Calculated properties

Compound	Symmetry	System	Theory	Remark	Result
CuC3NH4I	P-1	sheet, 1 layer	HSE06+D3	-	calculated smallest valence-to-conduction band gap at the same k-point 2.316 eV
Cd₂STe	Pm	-	r2SCAN	-	a 7.610 Å; b-axis lattice constant 4.404 Å; cell parameter along the c axis 10.79 Å
VSnO₂	R3̄m	(112̄0) slab, 6.1 Å film	PBEsol	doubtful: the cells may be in different spin or electronic states, so their differences needn't come from the stated change	average DOS within approximately ±0.2 eV of the Fermi level 0.463 states/eV per atom; spin polarisation in the vicinity of the Fermi level 34.22 %; highest spin moment of any atom 1.217 Bohr magnetons
PtPdAgB	R3m	-	MGGAC	-	average DOS within approximately ±0.2 eV of the Fermi level 0.207 states/eV per atom; avg. Fermi velocity v_F 7.878 10⁵ m/s
ZrCo₄Pd	F4̄3m	Pt incorporated on the Co sublattice, 1 in 16	r2SCAN	-	a 6.851 Å; average of the 6 shortest interatomic distances from the doping site 2.529 Å; volume change per atom 2.166 %
MgLu2TiO6	P21/c	(010) surface, 8.3 Å film	HSE06	-	calculated smallest valence-to-conduction band gap at the same k-point 4.644 eV
Mo₅Al₃	I4/mcm	-	r2SCAN	-	a 9.915 Å; cell parameter along the c axis 4.965 Å; crystallographic density D_x 7.631 g cm⁻³; average nearest-neighbor distance 2.564 Å; shortest nearest-neighbor distance 2.482 Å
SrPtZn	P63/mmc	In substituting for Zn, 1 in 8	HSE12s	doubtful	average DOS within approximately ±0.4 eV of the Fermi level 0.314 states/eV per atom
La₆SnO₁₂	R3̄	neutral O-site vacancy (next to 1 Sn), 38-atom cell	AM05	-	average DOS within approximately ±0.4 eV of the Fermi level 0.869 states/eV per atom
Ta₄WMo₅	P4/mmm	-	r2SCAN+SOC	-	average DOS within approximately ±0.2 eV of the Fermi level 0.530 states/eV per atom
In2PSb	Cm	(010) surface, 8.8 Å film	r2SCAN	-	electron affinity 3.7 eV
W	Pm-3n	Na substituting for W (14-fold site), 1 in 32	r2SCAN	-	energy of substitution 4.5 eV
ZrCoSi	P4/nmm	As substituting for Si, 1 in 8	HSE06	-	average DOS within approximately ±0.4 eV of the Fermi level 0.436 states/eV per atom
wurtzite-stannite Cu₂CdSiS₄	-	Ta incorporated on the Cu sublattice, 1 in 8	r2SCAN	-	a 7.661 Å; b-axis lattice constant 6.510 Å; cell parameter along the c axis 6.260 Å; average of the 4 shortest interatomic distances from the doping site 2.397 Å; volume change per atom 2.098 %
Mo₅B₂P	Fmmm	As incorporated on the P sublattice, 1 in 4	r2SCAN+SOC	doubtful: it includes the strain energy of another functional's geometry	energy of substitution 1.1 eV
Pd₄Au₃In₂	C2/m	-	r2SCAN	-	shortest nearest-neighbor distance 2.746 Å